First-principles data

Task: estimate the r2SCAN+rVV10 result for a top Y atom (originally bonded to 5 O) carrying 1 HCOO (the surface has 1 H on its O atoms) on clean Y2O3(111) surface of the bixbyite phase (1.94 nm² surface cell) (remark: a state may be metastable).
Answer: Bader charge of the Y atom 2.23 e, sum of the Bader charges of the ligands -0.87 e, outward shift of the Y atom 0.06 Å, shortest Y–surface bond length 2.16 Å and number of bonds still linking the Y atom to the surface 5